Relaxed structures from a DFT study of an As vacancy near the interface of pseudomorphic In0.5Ga0.5As on InP(001)

They can include metastable forms and reference structures, such as a clean host or a free molecule. Learned potentials proposed many of the starting structures, and made any amorphous part.

A periodic cell (As111Ga48In144P80, charge -1), relaxed in HSE06:
383
Lattice="11.8138 11.8138 0 -11.8138 11.8138 0 0 0 35.5036" pbc="T T T"
As -1.535 1.569 0.747
As 1.534 4.339 0.745
As -7.443 7.476 0.747
As -1.536 7.476 0.744
As 4.371 7.475 0.745
As -4.372 10.246 0.745
As 1.534 10.246 0.744
As 7.441 10.246 0.745
As -7.443 13.383 0.743
As -1.536 13.383 0.744
As 4.371 13.383 0.745
As -4.373 16.153 0.743
As 1.534 16.153 0.745
As 7.441 16.154 0.747
As -1.536 19.289 0.744
As 1.535 22.06 0.746
In 0.003 0.003 2.183
Ga -2.952 2.957 2.233
Ga 2.955 2.956 2.23
In -5.905 5.911 2.183
In 0.001 5.909 2.18
In 5.908 5.909 2.18
Ga -8.859 8.864 2.232
Ga -2.952 8.862 2.229
Ga 2.953 8.862 2.23
Ga 8.861 8.862 2.231
In -5.907 11.817 2.178
In 0.001 11.816 2.18
In 5.908 11.817 2.181
Ga -2.954 14.77 2.228
Ga 2.954 14.769 2.23
In 0.001 17.723 2.181
As -1.595 4.459 3.677
As 4.311 4.455 3.674
As -4.307 7.366 3.676
As 1.597 7.363 3.674
As -7.501 10.365 3.675
As -1.597 10.363 3.672
As 4.31 10.363 3.674
As 10.218 10.363 3.675
As -10.213 13.271 3.677
As -4.311 13.271 3.671
As 1.597 13.27 3.674
As 7.505 13.271 3.676
As -1.597 16.269 3.672
As 4.311 16.27 3.674
As -4.309 19.176 3.675
As 1.598 19.178 3.674
In 0.006 2.961 5.126
In -5.899 8.871 5.125
In 0 8.865 5.123
In 5.908 8.864 5.124
In -5.905 14.77 5.123
In -0.001 14.771 5.123
In 5.909 14.774 5.125
In 0.004 20.679 5.125
Ga -2.95 5.915 5.168
Ga 2.955 5.91 5.165
Ga -8.854 11.819 5.168
Ga -2.954 11.818 5.16
Ga 2.953 11.818 5.165
Ga 8.863 11.818 5.166
Ga -2.952 17.722 5.165
Ga 2.956 17.727 5.163
As -4.32 4.431 6.614
As 1.589 4.43 6.619
As -1.583 7.402 6.62
As 4.323 7.395 6.612
As -10.224 10.335 6.614
As -4.318 10.342 6.62
As 1.583 10.334 6.613
As 7.493 10.334 6.613
As -7.483 13.301 6.62
As -1.588 13.299 6.608
As 4.323 13.304 6.611
As 10.234 13.305 6.612
As -4.321 16.238 6.613
As 1.584 16.243 6.608
As -1.581 19.207 6.611
As 4.329 19.214 6.607
In 0.007 0.009 8.085
Ga -2.948 2.963 8.085
In -5.901 5.922 8.084
In 0.006 5.92 8.09
In 5.908 5.911 8.084
Ga -8.85 8.867 8.084
Ga -2.948 8.876 8.097
Ga 2.955 8.866 8.085
Ga 8.865 8.863 8.082
In -5.897 11.824 8.102
In -0.006 11.817 8.083
In 5.908 11.822 8.083
Ga -8.851 14.774 8.09
Ga -2.953 14.766 8.085
Ga 2.952 14.776 8.081
In 0.003 17.725 8.086
As 4.316 10.344 9.548
As 10.227 10.344 9.545
As 1.581 13.301 9.542
As 7.503 13.299 9.546
As -1.587 16.237 9.546
As 4.314 16.26 9.543
As -4.312 19.201 9.546
As 1.604 19.201 9.545
As -1.588 4.443 9.553
As 4.324 4.436 9.561
As -4.316 7.402 9.558
As 1.596 7.396 9.561
As -7.49 10.341 9.561
As -1.582 10.347 9.572
As -10.213 13.297 9.555
As -4.311 13.306 9.576
In 0.01 2.967 11.021
Ga -2.947 5.929 11.024
Ga 2.963 5.918 11.03
In -5.911 8.862 11.048
In 5.92 8.875 11.019
Ga -8.849 11.823 11.032
Ga -2.943 11.829 11.047
Ga 2.943 11.824 11.007
Ga 8.859 11.814 11.019
In 0.002 14.772 11.034
In 5.913 14.789 11.006
Ga -2.95 17.713 11.008
Ga 2.956 17.726 11.031
In 0.017 20.686 11.008
In 0.018 8.875 11.051
In -5.898 14.791 11.058
As 4.296 13.319 12.443
As -1.555 19.167 12.442
As -4.325 4.465 12.476
As 1.591 4.45 12.496
As -1.569 7.379 12.507
As 4.336 7.391 12.488
As -10.22 10.349 12.489
As 7.5 10.35 12.488
As -4.319 10.353 12.505
As 1.611 10.361 12.514
As -7.492 13.299 12.511
As -1.572 13.299 12.524
As 10.235 13.294 12.472
As -4.318 16.289 12.524
As 1.586 16.259 12.5
As 4.316 19.185 12.518
Ga -2.947 2.978 13.909
In 5.863 11.851 13.918
Ga -2.911 20.632 13.889
In 0.01 0.02 13.967
Ga 2.954 2.981 13.969
In 0.023 5.913 14.011
In 5.912 5.965 14.027
Ga -2.946 8.865 13.952
Ga 2.998 8.872 13.967
In -5.906 11.824 13.998
In 0.027 11.828 14.015
Ga -2.945 14.8 13.972
Ga 2.954 14.772 13.952
In -0.001 17.726 13.992
In 5.901 17.706 14.011
Ga 2.936 20.673 13.967
As 7.48 13.34 15.338
As -1.597 4.404 15.427
As 4.323 4.439 15.446
As -4.309 7.408 15.433
As 1.625 7.426 15.439
As -7.507 10.317 15.435
As -1.588 10.319 15.436
As 4.377 10.326 15.444
As 10.234 10.289 15.351
As -10.225 13.322 15.439
As -4.307 13.327 15.438
As -4.287 19.291 15.447
As 1.635 13.318 15.469
As 4.312 16.195 15.465
As -1.596 16.261 15.471
As 1.568 19.225 15.466
Ga 8.533 11.53 16.686
In -0.084 2.877 16.944
Ga -2.957 5.899 16.875
Ga 3.059 6.016 16.909
In -5.911 8.857 16.926
In 0.02 8.874 16.933
In 6.463 9.462 16.893
Ga -8.872 11.813 16.878
Ga -2.947 11.822 16.876
Ga 3.037 11.814 16.898
In 5.909 14.694 16.941
In -5.897 14.79 16.934
In 0.015 14.783 16.933
Ga 2.934 17.704 16.886
Ga -2.951 17.801 16.911
In -0.07 20.675 16.952
As 4.611 7.535 18.213
As 10.082 13.011 18.244
As -4.367 4.491 18.343
As 1.54 4.529 18.302
As -1.525 7.286 18.346
As -10.308 10.435 18.348
As -7.449 13.21 18.347
As -4.371 10.43 18.351
As 1.575 10.425 18.356
As 4.587 12.986 18.446
As -1.528 13.206 18.356
As 1.538 16.329 18.403
As -4.378 16.372 18.362
As 4.365 19.1 18.354
As -1.737 19.31 18.463
In 2.924 2.965 19.892
In 0.012 5.88 19.938
In 5.859 5.984 19.913
In 3.03 8.819 19.867
In -2.948 8.853 19.897
In -5.915 11.82 19.945
In 0.017 11.8 19.938
In 11.724 11.815 19.914
In 3.049 14.667 19.877
In 8.858 14.684 19.871
In -2.965 14.783 19.895
In 5.915 17.702 19.937
In -0.087 17.803 19.924
In 2.936 20.681 19.894
In 8.436 9.187 19.99
In 6.264 11.364 19.989
P 1.428 1.486 21.363
P -1.482 4.37 21.364
P 4.424 4.426 21.369
P -4.436 7.395 21.392
P 1.488 7.394 21.368
P -7.386 10.316 21.393
P -1.466 10.312 21.394
P 4.431 10.273 21.44
P 10.297 10.318 21.407
P 7.382 13.246 21.389
P -4.439 13.315 21.395
P 1.489 13.298 21.391
P -1.476 16.233 21.393
P 4.446 16.2 21.389
P 1.455 19.221 21.392
P 7.335 7.377 21.459
In -2.953 5.878 22.829
In 2.943 5.897 22.848
In -8.891 11.814 22.828
In -2.952 11.813 22.843
In 2.944 17.704 22.826
In -0.01 2.944 22.881
In 0.016 8.846 22.867
In 5.861 8.811 22.947
In -5.912 8.854 22.878
In 2.963 11.799 22.852
In 8.881 11.832 22.893
In 5.91 14.72 22.863
In -5.922 14.782 22.867
In 0.012 14.771 22.863
In -2.961 17.713 22.863
In -0.032 20.67 22.874
P 1.471 4.426 24.342
P -1.481 7.361 24.322
P -4.428 10.34 24.334
P 1.478 10.332 24.346
P -7.405 13.284 24.321
P -1.475 13.286 24.331
P 1.482 16.246 24.341
P 7.384 16.226 24.327
P 4.416 19.178 24.328
P 1.465 22.152 24.334
P -1.471 1.48 24.38
P 4.388 7.338 24.397
P 7.381 10.333 24.352
P 4.424 13.271 24.352
P -4.436 16.237 24.353
P -1.489 19.184 24.355
In 2.947 2.945 25.81
In -0.008 5.9 25.811
In -2.952 8.848 25.797
In 2.933 8.853 25.836
In 8.85 8.857 25.82
In -5.919 11.813 25.796
In -0.004 11.808 25.807
In 5.907 11.8 25.821
In -2.956 14.755 25.81
In 2.953 14.76 25.812
In 8.852 14.77 25.827
In -5.912 17.698 25.837
In -0.002 17.715 25.814
In 5.904 17.706 25.795
In 2.946 20.668 25.798
In 0.004 23.618 25.828
P -1.48 4.431 27.299
P -4.435 7.374 27.276
P 1.457 7.372 27.305
P -7.388 10.332 27.278
P -1.482 10.329 27.283
P 4.424 10.331 27.3
P -10.336 13.285 27.3
P -4.439 13.279 27.285
P 1.471 13.284 27.289
P 7.377 13.285 27.299
P -7.393 16.225 27.305
P -1.479 16.236 27.29
P 4.431 16.24 27.288
P -4.436 19.188 27.3
P 1.475 19.194 27.289
P -1.479 22.143 27.298
In -5.909 8.855 28.748
In -0.003 2.949 28.764
In -2.961 5.908 28.764
In 2.946 5.899 28.768
In -0.012 8.857 28.767
In 5.902 8.854 28.766
In -8.858 11.806 28.764
In -2.96 11.804 28.757
In 2.948 11.811 28.765
In 8.858 11.81 28.766
In -5.908 14.754 28.767
In -0.003 14.761 28.76
In 5.902 14.764 28.764
In -2.954 17.713 28.765
In 2.954 17.718 28.76
In -0.001 20.667 28.764
P 1.476 4.417 30.246
P -7.389 7.389 30.235
P -1.491 7.389 30.245
P 4.419 7.384 30.242
P -4.431 10.322 30.236
P 1.475 10.327 30.241
P 7.385 10.326 30.242
P -7.39 13.288 30.245
P -1.487 13.291 30.235
P 4.42 13.295 30.242
P 10.329 13.294 30.243
P -4.427 16.23 30.24
P 1.48 16.234 30.237
P 7.384 16.235 30.241
P -1.483 19.199 30.242
P 1.481 22.139 30.241
In -0.005 5.905 31.696
In -2.96 8.859 31.734
In 2.95 8.858 31.73
In 8.859 8.857 31.73
In -5.907 11.806 31.696
In -0.004 11.812 31.693
In 5.905 11.812 31.694
In -8.862 14.762 31.732
In -2.954 14.762 31.729
In 2.951 14.767 31.731
In 8.858 14.766 31.731
In -5.909 17.716 31.693
In 0.001 17.717 31.694
In 5.904 17.72 31.693
In 2.954 20.67 31.73
In -0.001 23.624 31.694
P -1.474 4.449 33.192
P 4.434 4.449 33.19
P -4.44 7.36 33.193
P 1.468 7.361 33.191
P -7.379 10.354 33.192
P -1.474 10.357 33.191
P 4.433 10.356 33.19
P 10.342 10.356 33.191
P -10.345 13.266 33.192
P -4.437 13.266 33.19
P 1.468 13.268 33.19
P 7.376 13.268 33.191
P -1.472 16.262 33.189
P 4.434 16.265 33.191
P -4.438 19.174 33.19
P 1.471 19.174 33.191
In -0.001 2.953 34.644
In -5.908 8.859 34.645
In -0.001 8.861 34.642
In 5.906 8.86 34.642
In -5.907 14.766 34.641
In 0 14.767 34.643
In 5.906 14.768 34.644
In 0.001 20.674 34.643
In -2.955 5.906 34.69
In 2.953 5.906 34.688
In -8.861 11.812 34.689
In -2.954 11.814 34.69
In 2.952 11.814 34.688
In 8.861 11.814 34.69
In -2.953 17.72 34.688
In 2.953 17.721 34.691

A periodic cell (As111Ga48In144P80, charge -2, net moment 1 μB), relaxed in HSE06:
383
Lattice="11.8138 11.8138 0 -11.8138 11.8138 0 0 0 35.5036" pbc="T T T"
As -1.536 1.569 0.746
As 1.534 4.339 0.745
As -7.443 7.475 0.747
As -1.536 7.475 0.744
As 4.371 7.475 0.745
As -4.373 10.246 0.744
As 1.535 10.246 0.745
As 7.441 10.246 0.745
As -7.444 13.383 0.743
As -1.535 13.383 0.745
As 4.371 13.382 0.745
As -4.373 16.155 0.743
As 1.534 16.153 0.746
As 7.441 16.153 0.747
As -1.536 19.29 0.744
As 1.534 22.061 0.745
In 0.001 0.002 2.185
Ga -2.953 2.956 2.234
Ga 2.953 2.955 2.231
In -5.906 5.909 2.184
In 0 5.908 2.183
In 5.907 5.908 2.183
Ga -8.861 8.863 2.231
Ga -2.953 8.862 2.23
Ga 2.953 8.862 2.232
Ga 8.86 8.862 2.232
In -5.908 11.816 2.179
In 0 11.815 2.181
In 5.907 11.815 2.184
Ga -2.954 14.771 2.229
Ga 2.953 14.768 2.231
In -0.001 17.723 2.182
As -1.597 4.457 3.677
As 4.309 4.455 3.675
As -4.309 7.365 3.675
As 1.596 7.363 3.675
As -7.504 10.364 3.673
As -1.598 10.362 3.672
As 4.309 10.362 3.676
As 10.216 10.362 3.676
As -10.216 13.271 3.677
As -4.312 13.272 3.67
As 1.596 13.27 3.674
As 7.504 13.27 3.677
As -1.599 16.269 3.673
As 4.309 16.269 3.674
As -4.311 19.177 3.676
As 1.596 19.179 3.673
In 0.002 2.959 5.13
In -5.905 8.869 5.125
In -0.001 8.864 5.127
In 5.907 8.864 5.13
In -5.907 14.769 5.127
In -0.002 14.771 5.125
In 5.907 14.772 5.129
In 0.001 20.678 5.129
Ga -2.953 5.914 5.17
Ga 2.953 5.91 5.168
Ga -8.857 11.818 5.169
Ga -2.955 11.819 5.159
Ga 2.952 11.817 5.168
Ga 8.861 11.817 5.17
Ga -2.954 17.722 5.168
Ga 2.953 17.725 5.164
As -4.323 4.43 6.615
As 1.586 4.429 6.619
As -1.586 7.4 6.619
As 4.321 7.393 6.615
As -10.228 10.335 6.615
As -4.323 10.343 6.612
As 1.581 10.334 6.615
As 7.491 10.334 6.617
As -7.487 13.3 6.619
As -1.589 13.299 6.608
As 4.32 13.303 6.614
As 10.231 13.303 6.615
As -4.324 16.239 6.615
As 1.581 16.244 6.609
As -1.584 19.207 6.614
As 4.324 19.211 6.607
In 0.002 0.006 8.093
Ga -2.953 2.96 8.091
Ga 2.958 2.957 8.093
In -5.907 5.918 8.088
In 0.001 5.916 8.094
In 5.906 5.911 8.092
Ga -8.855 8.864 8.087
Ga -2.956 8.877 8.09
Ga 2.952 8.866 8.091
Ga 8.862 8.862 8.091
In -5.9 11.822 8.102
In -0.007 11.818 8.088
In 5.905 11.82 8.092
Ga -2.954 14.766 8.088
Ga 2.949 14.777 8.085
In 0 17.724 8.092
As 1.58 13.303 9.544
As -1.592 16.238 9.549
As 4.311 16.256 9.547
As -1.592 4.44 9.555
As 4.319 4.433 9.561
As -4.321 7.404 9.551
As 1.591 7.393 9.561
As -7.493 10.337 9.557
As -1.592 10.346 9.564
As 4.313 10.341 9.553
As 10.223 10.341 9.552
As -10.217 13.296 9.556
As -4.315 13.305 9.572
As 7.499 13.298 9.552
As -4.317 19.201 9.552
As 1.597 19.203 9.55
In 0.001 2.96 11.03
Ga -2.957 5.928 11.021
Ga 2.958 5.915 11.036
In -5.914 8.86 11.049
In 0.004 8.873 11.045
In 5.915 8.874 11.035
Ga -8.854 11.816 11.032
Ga -2.947 11.829 11.046
Ga 2.941 11.825 11.015
Ga 8.853 11.812 11.033
In -0.001 14.773 11.039
In 5.906 14.782 11.02
Ga -2.954 17.714 11.021
Ga 2.951 17.725 11.034
In 0.008 20.683 11.025
In -5.901 14.788 11.058
As 1.584 4.446 12.496
As -4.328 4.464 12.474
As -1.577 7.375 12.501
As 4.327 7.386 12.491
As 7.494 10.35 12.498
As -10.227 10.354 12.494
As -4.323 10.352 12.503
As 1.593 10.359 12.5
As -7.495 13.292 12.503
As -1.578 13.299 12.524
As 4.303 13.302 12.461
As 10.229 13.29 12.481
As -4.328 16.288 12.524
As 1.582 16.259 12.504
As -1.571 19.174 12.461
As 4.314 19.185 12.517
Ga 8.845 14.779 13.923
Ga -2.924 20.644 13.927
Ga 2.949 2.969 13.966
In 0.009 5.907 14.014
In 5.913 5.971 14.04
Ga -2.949 8.861 13.951
Ga 2.983 8.879 13.962
In -5.91 11.823 13.998
In 0.025 11.828 14.013
In 5.874 11.841 13.964
In 11.802 11.819 13.99
Ga -2.95 14.803 13.971
Ga 2.954 14.769 13.953
In -0.006 17.73 13.996
In 5.899 17.702 14.01
Ga 2.931 20.673 13.965
As -1.597 4.391 15.429
As 4.31 4.432 15.438
As -4.309 7.404 15.433
As 1.619 7.414 15.431
As -7.511 10.318 15.435
As -1.588 10.316 15.435
As 4.37 10.29 15.442
As 10.194 10.32 15.386
As -10.235 13.325 15.438
As -4.31 13.328 15.438
As 7.513 13.312 15.369
As 7.485 7.503 15.468
As 1.632 13.316 15.469
As 4.311 16.193 15.466
As -1.605 16.266 15.473
As 1.567 19.229 15.468
Ga -2.955 5.887 16.873
Ga 3.019 5.976 16.921
In -5.913 8.856 16.922
In 0.024 8.865 16.927
Ga 8.475 11.491 16.864
Ga -8.881 11.817 16.875
Ga -2.948 11.821 16.872
Ga 3.047 11.796 16.879
In 5.923 14.682 16.922
In -5.905 14.795 16.93
In 0.012 14.787 16.927
Ga 2.933 17.704 16.882
Ga -2.972 17.821 16.895
In -0.083 20.693 16.932
In -0.077 2.883 16.975
In 6.337 9.376 17.075
As 4.538 7.461 18.224
As -4.365 4.484 18.343
As 1.53 4.518 18.317
As -1.526 7.283 18.344
As -10.312 10.438 18.348
As -4.372 10.429 18.35
As 10.119 13.045 18.261
As -7.451 13.21 18.346
As 1.575 10.421 18.35
As 4.597 12.975 18.43
As -1.528 13.205 18.353
As 1.54 16.328 18.402
As -4.38 16.374 18.357
As 4.365 19.099 18.354
As -1.739 19.318 18.453
In 2.929 2.966 19.898
In 0.01 5.881 19.943
In 5.856 5.974 19.918
In 3.019 8.812 19.871
In -2.946 8.851 19.894
In 6.316 11.33 19.932
In -5.915 11.821 19.942
In 0.022 11.798 19.93
In 11.739 11.841 19.922
In 3.063 14.657 19.86
In 8.879 14.691 19.879
In -2.965 14.786 19.887
In 5.92 17.697 19.93
In -0.091 17.812 19.912
In 2.934 20.685 19.887
In 8.455 9.219 19.98
P 1.448 1.491 21.383
P -1.479 4.384 21.382
P -4.435 7.395 21.392
P 1.482 7.394 21.38
P 7.345 7.383 21.441
P -7.385 10.316 21.394
P -1.464 10.312 21.392
P 4.448 10.277 21.41
P 10.327 10.326 21.415
P 7.382 13.248 21.373
P -4.437 13.316 21.394
P 1.496 13.297 21.383
P -7.385 16.234 21.382
P -1.473 16.235 21.388
P 4.449 16.196 21.384
P 1.459 19.22 21.39
In -2.952 5.885 22.837
In 2.946 5.899 22.849
In -8.879 11.815 22.838
In -2.95 11.814 22.838
In 2.979 11.793 22.83
In -2.961 17.719 22.85
In 2.948 17.701 22.816
In -0.005 2.949 22.885
In 0.015 8.849 22.871
In 5.867 8.816 22.924
In -5.91 8.854 22.875
In 8.884 11.837 22.872
In 5.923 14.718 22.851
In -5.916 14.78 22.873
In 0.018 14.771 22.851
In -0.017 20.676 22.876
P -1.481 7.368 24.332
P -10.336 10.338 24.345
P -4.425 10.341 24.335
P 1.487 10.338 24.34
P 7.386 10.335 24.341
P -7.395 13.283 24.333
P -1.47 13.287 24.327
P 4.429 13.272 24.343
P 1.485 16.245 24.337
P 7.384 16.229 24.33
P -1.483 19.184 24.35
P 4.419 19.176 24.327
P -1.469 1.48 24.379
P 1.476 4.43 24.35
P 4.397 7.345 24.39
P -4.427 16.241 24.352
In -2.958 2.957 25.822
In -0.005 5.903 25.813
In -2.952 8.853 25.801
In 2.939 8.855 25.828
In 8.854 8.859 25.808
In -11.807 11.807 25.824
In -5.911 11.812 25.802
In 0.003 11.81 25.8
In 5.912 11.8 25.808
In -8.862 14.761 25.812
In -2.949 14.757 25.805
In 2.959 14.758 25.802
In -5.908 17.702 25.829
In 0.001 17.715 25.807
In 5.906 17.707 25.794
In 2.954 20.665 25.801
P -1.478 4.433 27.301
P -4.435 7.376 27.28
P 1.463 7.377 27.305
P -7.382 10.331 27.285
P -1.476 10.334 27.284
P 4.429 10.333 27.296
P -10.334 13.286 27.301
P -4.431 13.282 27.288
P 1.475 13.286 27.287
P 7.379 13.285 27.295
P -7.387 16.229 27.305
P -1.474 16.237 27.289
P 4.431 16.239 27.287
P -4.431 19.191 27.296
P 1.478 19.191 27.29
P -1.477 22.143 27.296
In -0.001 2.951 28.763
In -2.959 5.909 28.763
In 2.95 5.901 28.765
In -5.905 8.855 28.753
In -0.008 8.86 28.765
In 5.905 8.855 28.761
In -8.856 11.806 28.763
In -2.954 11.807 28.758
In 2.952 11.812 28.761
In 8.86 11.81 28.761
In -5.904 14.756 28.764
In 0.002 14.762 28.758
In 5.905 14.764 28.76
In -2.951 17.715 28.76
In 2.955 17.716 28.758
In 0.001 20.668 28.759
P 1.479 4.419 30.245
P -7.388 7.388 30.237
P -1.488 7.39 30.245
P 4.423 7.387 30.241
P -4.426 10.324 30.238
P 1.479 10.329 30.241
P 7.388 10.327 30.24
P -7.387 13.289 30.245
P -1.483 13.293 30.238
P 4.423 13.296 30.241
P 10.331 13.294 30.241
P -4.424 16.232 30.24
P 1.482 16.233 30.239
P 7.386 16.235 30.24
P -1.481 19.2 30.241
P 1.482 22.138 30.24
In -0.003 5.906 31.694
In -2.957 8.859 31.734
In 2.952 8.859 31.729
In -5.905 11.808 31.695
In -0.001 11.812 31.694
In 5.907 11.812 31.692
In -8.86 14.763 31.73
In -2.952 14.764 31.729
In 2.953 14.766 31.731
In 8.859 14.766 31.729
In -5.907 17.717 31.692
In 0.002 17.717 31.693
In 5.906 17.719 31.693
In -2.953 20.672 31.728
In 2.955 20.67 31.729
In 0 23.625 31.692
P -1.473 4.45 33.191
P 4.436 4.45 33.19
P -4.439 7.36 33.193
P 1.469 7.362 33.191
P -7.378 10.355 33.192
P -1.472 10.358 33.192
P 4.435 10.357 33.19
P 10.342 10.357 33.19
P -10.344 13.267 33.191
P -4.435 13.267 33.191
P 1.47 13.268 33.191
P 7.377 13.268 33.191
P -1.47 16.263 33.19
P 4.435 16.264 33.192
P -4.437 19.175 33.189
P 1.471 19.174 33.191
In 0 2.953 34.643
In -5.908 8.859 34.645
In 0 8.86 34.643
In 5.907 8.86 34.643
In -5.907 14.767 34.642
In 0 14.767 34.644
In 5.907 14.767 34.644
In 0 20.674 34.643
In -2.954 5.906 34.69
In 2.953 5.906 34.689
In -8.861 11.813 34.689
In -2.953 11.814 34.691
In 2.954 11.813 34.689
In 8.861 11.814 34.69
In -2.953 17.721 34.688
In 2.954 17.72 34.691
